First-principles data

Calculations on orthorhombic Au3CaSr (Cmcm) with r²SCAN yield a smallest gold–gold separation d_min of 2.74 angstrom, a distance between the nearest calcium and gold atoms of 3.06 angstrom and a distance between the nearest strontium and gold atoms of 3.29 angstrom.